Simulation summary

Ga₂ScAlO₆ (space group C2/m) by DFT-PBEsol -> ΔHf -2.49 eV per atom
NaAuO₂ (space group C2/m) by DFT-PBEsol -> ΔHf -0.84 eV per atom
YOs₂GeP (space group I4mm) by DFT (LDA) (remark: doubtful: it includes the strain energy of another functional's geometry) -> ΔHf -0.68 eV per atom
Zn₆Sn (space group R-3m) by PET-OMat-S (machine-learned potential) -> ΔHf 0.10 eV per atom
TaIr₈ (space group I4/mmm) by DFT-PBEsol -> ΔHf -0.25 eV per atom
Hf5ZrMnZn5 (space group Imm2) by SevenNet-0 (machine-learned potential) -> ΔHf -0.21 eV per atom
Hf₃Nb₃Ru₄Ir₂ (space group P4/mmm) by DFT-r2SCAN -> ΔHf -0.54 eV per atom
AlTi₂C (space group Cmmm) by PET-OMat-S (machine-learned potential) -> ΔHf -0.27 eV per atom
Ga₂Ge₃S₃Te₃ (space group R3m) by r2SCAN+SOC (remark: doubtful: it includes the strain energy of another functional's geometry) -> ΔHf -0.19 eV per atom
Ca₂CdO₃ (space group P-3m1) by MACE-MPA-0 (machine-learned potential) -> ΔHf -2.47 eV per atom
CaV₂O₄ (space group Cmcm) by DFT-r2SCAN (remark: not the ground state; doubtful) -> ΔHf -2.72 eV per atom
AgRu₂Al₃In (space group Amm2) by DFT-HSE06 -> ΔHf -0.30 eV per atom
HgGa₂S₂Se₂ (space group P1) by DFT-PBEsol -> ΔHf -0.53 eV per atom
Mg2BiI (space group P4/mmm) by DFT-PBEsol -> ΔHf -0.47 eV per atom
Hf₂Ni₂GaBi (space group P-4m2) by SCAN (remark: doubtful: it includes the strain energy of another functional's geometry) -> ΔHf -0.60 eV per atom
In2GaTe2S (space group P4mm) by r2SCAN+D3(BJ) -> ΔHf -0.19 eV per atom
LiHfNO (space group Pmmn) by DFT-PBEsol -> ΔHf -2.31 eV per atom
YTlSeTe (space group P-6m2) by r2SCAN+rVV10 -> ΔHf -1.42 eV per atom
HgInPTe (space group R3m) by PET-OMat-S (machine-learned potential) -> ΔHf -0.14 eV per atom
In₄MnPd₅ (space group P4/mmm) by DFT-PBEsol (remark: not the ground state) -> ΔHf -0.45 eV per atom
AgGa₂PSe₂ (space group I-4m2) by DFT-PBEsol -> ΔHf -0.39 eV per atom
Ce₂CuAgO₂S₂ (space group P2₁/m) by DFT-PBEsol -> ΔHf -1.95 eV per atom
GaAlSb₂ (space group Cm) by DFT-r2SCAN -> ΔHf -0.23 eV per atom
HgPb₄S₃Se₂ (space group I4/mmm) by AM05 (remark: doubtful: it includes the strain energy of another functional's geometry) -> ΔHf -0.38 eV per atom
CaMn₂C₂ (space group Fddd), in the ferromagnetic phase by RPA@PBEsol (remark: doubtful: it includes the strain energy of another functional's geometry) -> ΔHf -0.10 eV per atom
YPtNi₃Pd (space group Imma) by SevenNet-0 (machine-learned potential) -> ΔHf -0.45 eV per atom
Ni2Co3In3 (space group P-62m) by DFT-PBEsol -> ΔHf 0.17 eV per atom
Ni₆In₂BiSb (space group P-6m2) by MACE-MPA-0 (machine-learned potential) -> ΔHf -0.03 eV per atom
Pd₄Au₅ (space group I4/mmm) by SevenNet-0 (machine-learned potential) -> ΔHf -0.09 eV per atom
Ge3Pb2C3 (space group P-6m2) by DFT (LDA) (remark: doubtful: it includes the strain energy of another functional's geometry) -> ΔHf 2.08 eV per atom
Sc2Pd6B (space group Fm-3m) by LAK (remark: doubtful: it includes the strain energy of another functional's geometry) -> ΔHf -0.67 eV per atom
NbMoInC (space group P-3m1) by MS0 -> ΔHf -0.20 eV per atom